Computed values

## BiSbS [P3m1]
r2SCAN+rVV10 results
heat of formation: -0.2 eV/atom

## Ba₄CeIr₂O₁₂ [R3̄m]
r2SCAN meta-GGA results
atomic volume: 15 A^3/atom

## Ti6Ge [P-6m2]
r2SCAN meta-GGA results
density ρ: 5.16 g/cc
energy relative to competing phases: 52 meV atom⁻¹
E_coh: 4.80 eV/atom
total density of states (TDOS) at EF: 0.44 per eV per atom

## Cu₃AsP [I4mm]
r2SCAN+rVV10 results
atomic volume: 15 A^3/atom

## YGePo [P21/m], no spin
r2SCAN meta-GGA results
theoretical energy band gap: 0.0 eV

## Ba₅Pb₂Te₄ [R3̄m]
r2SCAN meta-GGA results
atomic volume: 42 A^3/atom

## Pd₂HfO₆ [Pnnm]
r2SCAN meta-GGA results
heat of formation: -1.5 eV/atom

## TlYbZnCl7 [P-1]
r2SCAN meta-GGA results
atomic volume: 30 A^3/atom

## Ra₂Ba₃Pb₂Te₄ [R3̄m]
HSE06 with spin-orbit coupling results
theoretical energy band gap: 0.4 eV

## Li₂BeO₂ [Pmma]
r2SCAN meta-GGA results
magnetic moment per atom: 0.0 μB per atom

## SbTe₃ [C2]
r2SCAN+rVV10 results
magnetic moment per atom: 0.0 μB per atom

## KUVO6 [P21/c]
r2SCAN+rVV10 results
density ρ: 5.10 g/cc
energy relative to competing phases: -46 meV atom⁻¹
E_coh: 6.15 eV/atom

## Bi₂SbSe₅ [P2/c]
r2SCAN+rVV10 results
atomic volume: 28 A^3/atom

## DyAlBr₆ [P312]
r2SCAN+rVV10 results
remark: 4f levels left out
theoretical Eg^dir: 3.75 eV

## ordered Mg₀.₅Zn₂.₅Ir [P4/mmm]
r2SCAN meta-GGA results
atomic volume: 14 A^3/atom

## ZrI2Br [C2/m]
r2SCAN+D4 results
bulk modulus B: 15 GPa